{"compound": "NpPd2Si2 (neptunium palladium silicide)", "space_group": "I4/mmm", "method": "r²SCAN", "absorption of a small sphere in water (400 to 700 nm) [μm²/μm³]": 23, "absorption of a small sphere in water (700 to 1350 nm) [μm²/μm³]": 6.3}
{"compound": "CH3ClN4O4", "space_group": "P2_1/c", "method": "r2SCAN+rVV10", "mean Bader basin volume (C) [Å³]": 7.3, "mean Bader basin volume (H) [Å³]": 2.9, "mean Bader basin volume (N) [Å³]": 12.1, "mean Bader basin volume (Cl) [Å³]": 5.3, "mean Bader basin volume (O) [Å³]": 15.6}
{"compound": "Yb3Cu4Si4", "space_group": "Immm", "method": "r²SCAN", "states at the Fermi level [per eV per atom]": 1.28}
{"compound": "MnCo3 intermetallic", "space_group": "Pm-3m", "method": "r²SCAN", "energy of formation [eV per atom]": 0.03}
{"compound": "Mg30CoFeO32 (magnesium cobalt iron oxide)", "space_group": "P4/mmm", "method": "r2SCAN+U", "site moments (Co) [μB]": -2.61, "site moments (Fe) [μB]": 3.46}
{"compound": "V2Rh3Ir3 intermetallic", "space_group": "Pmmm", "method": "r²SCAN", "nearest neighbours (Rh–Rh) [Å]": 2.67, "nearest neighbours (V–Ir) [Å]": 2.67, "nearest neighbours (Rh–Ir) [Å]": 2.68}
{"compound": "HfIrZn11 intermetallic", "space_group": "C2/m", "method": "r²SCAN", "plasma frequency [eV]": 4.22, "rms Fermi velocity [×10⁵ m/s]": 5.98, "resistivity times mean free path [×10⁻¹⁶ Ω m²]": 17.5, "lowest plasma frequency [eV]": 3.89, "highest plasma frequency [eV]": 4.56, "resistivity times mean free path along best axis [×10⁻¹⁶ Ω m²]": 15.5}
{"compound": "Ca2Mg17 intermetallic", "space_group": "R-3m", "method": "r²SCAN", "mean Bader basin volume (Ca) [Å³]": 18.4, "mean Bader basin volume (Mg) [Å³]": 18.7}
{"compound": "Ba2Pd6GaB (barium palladium gallium boride)", "space_group": "R-3m", "method": "r²SCAN", "quadrupole coupling size (Pd) [MHz]": 120, "highest NQR line (Pd) [MHz]": 35.5, "field gradient Vzz (Ga) [×10²¹ V/m²]": -13.8, "field gradient's asymmetry (Ga)": 0.00, "quadrupole coupling size (Ga) [MHz]": 57.0, "highest NQR line (Ga) [MHz]": 28.5}
{"compound": "La2GaGe3 (lanthanum gallium germanide)", "space_group": "Pmm2", "method": "r²SCAN", "electrons per atom (filled shells, Ga 4p)": 2.1, "band centre from the Fermi level (filled shells, Ga 4p) [eV]": -3.40, "electrons per atom (filled shells, Ge 4s)": 1.3, "band centre from the Fermi level (filled shells, Ge 4s) [eV]": -8.89, "electrons per atom (filled shells, Ge 4p)": 2.7, "band centre from the Fermi level (filled shells, Ge 4p) [eV]": -3.33}
{"compound": "GaAgSiO4", "space_group": "I-4", "method": "r²SCAN", "distance to the next valence band [eV]": 0.46}
{"compound": "MgScAlO4 (magnesium scandium aluminum oxide)", "space_group": "Imma", "method": "r²SCAN", "mean electron mass [electron masses]": 1.10}
{"compound": "VW3B4 (vanadium tungsten boride)", "space_group": "Pmm2", "method": "r²SCAN", "mean interband ε2 from 800 to 2500 nm": 37}
{"compound": "C7H11NO7", "space_group": "P2_1", "method": "r2SCAN+rVV10", "electron mass (along b) [m_e]": 16}
{"compound": "TmBe13 intermetallic", "space_group": "Fm-3c", "method": "r²SCAN", "unscreened plasma energy of free electrons [eV]": 4.25, "lowest plasmon [eV]": 17.88, "sunlight absorbed by an opaque piece [%]": 46, "daylight through a 10 nm film [%]": 27, "mean interband ε2 from 800 to 2500 nm": 18}
{"compound": "Ni3Al2", "space_group": "P63/mmc", "method": "r²SCAN", "mean Bader charge (Ni) [e]": -1.25, "mean Bader charge (Al) [e]": 1.87}